clean aluminum (111) surface, ordered monolayer of the sulfonic acid C4H10O3S (R-SO3H → RSO3* + ½ H2, R = butyl), 4.15 molecules per nm², 2 per cell by BEEF-vdW on rev-vdW-DF2 geometries (remark: not checked against measurements) → φ (uncoated substrate) 4.27 eV
clean copper (110) surface, ordered monolayer of the amine C6H7N (R-NH2 → RNH2*, R = phenyl), 4.46 molecules per nm², 2 per cell by rev-vdW-DF2 (remark: not checked against measurements) → φ (uncoated substrate) 4.73 eV
bare Ir(111), ordered monolayer of the carboxylic acid C13H10O2 (R-COOH → RCOO* + ½ H2, R = biphenyl-4-yl), 4.49 molecules per nm², 2 per cell by BEEF-vdW on rev-vdW-DF2 geometries (remark: not checked against measurements) → φ (uncoated substrate) 5.72 eV